Computed values

We ran HSE06 ΔSCF on r2SCAN geometries on Hg on Cd's site in zinc-blende CdTe (F-43m) (charge 0, atom: Cd with 4 Te at 2.84 Å, 4.6 Å from the defect) (remark: such values missed their lab check, which had only other elements) and found that its Cd 3d binding energy shift with respect to the pristine bulk is -0.01 eV.